Computed values

r2SCAN+U gives NaNiF4 [C2, #5] a volumetric mass density of 3.52 g cm⁻³ and a decomposition energy ΔE_d (compound minus competing phases) of 29 meV atom⁻¹. r2SCAN meta-GGA predicts that CuAs2O6 [C2/m, #12] has a computed smallest direct gap of 0.90 eV. r2SCAN meta-GGA predicts that LuS2 [P21/c, #14] has a net magnetic moment μ of 0.0 μB/atom. r2SCAN+U gives AgMoF8 [P21, #4] an atomic volume of 17 Å³ per atom. r2SCAN meta-GGA predicts that Rb2SrS4 [I-42d] has an electronic dielectric permittivity ε_el (r2SCAN meta-GGA) of 3.26. r2SCAN meta-GGA predicts that Na2CuP [Cmcm] has a formation enthalpy of -0.5 eV atom⁻¹. HSEsol predicts that KCdAs [P63/mmc, #194] has an atomic volume of 29 Å³ per atom. r2SCAN meta-GGA predicts that ZrCoNiGa [F-43m, #216] has a net magnetic moment μ of 0.5 μB/atom. r2SCAN meta-GGA gives Ti2CrSi6 [C222, #21] a formation enthalpy of -0.4 eV atom⁻¹. r2SCAN meta-GGA gives SrNi5Si3 [Cmcm, #63] a formation enthalpy of -0.6 eV atom⁻¹. r2SCAN+U predicts that K4MnCl6 [Im-3m, #229] (remark: the magnetic order is undecided) has a net magnetic moment μ of 0.0 μB/atom. DFT (PBE) predicts that EuMoN2 [P63/mmc, #194] has a volumetric mass density of 9.39 g cm⁻³, a decomposition energy ΔE_d (compound minus competing phases) of 63 meV atom⁻¹, a cohesion energy of 5.46 eV atom⁻¹ and a total DOS at the Fermi energy of 0.22 per eV per atom. the learned potential PET-OMat, at its own relaxed structure and not DFT's predicts that K8LaCo [P-3m1] has a MLIP-relaxed volume of 58.07 Å³ per atom, a ML-potential energy of formation for structures optimised with the same potential of 0.022 eV atom⁻¹ and a MLIP energy above competing phases (MLIP-relaxed structures) of 48 meV atom⁻¹. DFT (PBE) predicts that CsAl2I7 [I41, #80] has a net magnetic moment μ of 0.0 μB/atom. r2SCAN meta-GGA predicts that NaTiO2 [I41/amd, #141] has a net magnetic moment μ of 0.0 μB/atom. r2SCAN+rVV10 gives Fr2CdSnTe4 [I-42m, #121] an atomic volume of 40 Å³ per atom.